DFT results

Calculations on a two-dimensional crystal of Nb₂WS₄Se₂ with HSEsol yield an average DOS within approximately ±0.4 eV of the Fermi level of 0.511 states/eV per atom.
Calculations on a Mo_V center (8-fold site) in V₃Ru₅ (Pbam) (1 in 12) with DFT (r2SCAN) yield an average DOS within approximately ±0.4 eV of the Fermi level of 0.528 states/eV per atom.
With DFT (LDA), we obtain for Ge substituting for Si (6-fold site) in ZrNi6Si4 (P-6m2) (25% Ge) (remark: doubtful: the average over energy may be far from the value at the Fermi level itself, and can even change the other way) an average DOS within approximately ±0.4 eV of the Fermi level of 0.510 states/eV per atom.
With DFT (LDA), we obtain for In₄GaAsSb₄ (R3m) an average DOS within approximately ±0.4 eV of the Fermi level of 0.074 states/eV per atom.
With EV93, we obtain for In substituting for Zn in AuCu3Zn4 (P4/mmm) (1 in 16) an average DOS within approximately ±0.4 eV of the Fermi level of 0.245 states/eV per atom.
Calculations on Na substituting for Cr in rock-salt CrN (Fm-3m) (1 in 16) with DFT-PBEsol (remark: not the ground state) yield an average DOS within approximately ±0.4 eV of the Fermi level of 0.962 states/eV per atom, an electron spin polarization in an energy window around EF of 49.23 % and a maximum local spin moment of 1.759 Bohr magnetons.
Calculations on Cu2Ti3CrS8 (R-3m) with DFT-PBEsol (remark: not the ground state) yield an average DOS within approximately ±0.4 eV of the Fermi level of 0.408 states/eV per atom and a maximum local spin moment of 2.519 Bohr magnetons.
Calculations on Ca₂Ru₂O₇ (I4₁/amd) with DFT-PBEsol yield an average DOS within approximately ±0.4 eV of the Fermi level of 0.648 states/eV per atom.